crystal  space group  theory  density [g/cm³]  energy above competing phases [meV/atom]
AlFeAc₂O₆  P4/mbm  r2SCAN+U  8.68  9